{"formula": "Ag2TiOF4", "sg": "Pnma", "xc": "r2SCAN+rVV10 with independent particles and HSE06's gap", "electronic permittivity by independent particles": 3.53, "Abbe number": 22.7, "spread of the onset of absorption between polarisations [eV]": 0.18, "absorption coefficient at 589 nm [per μm]": 0.00}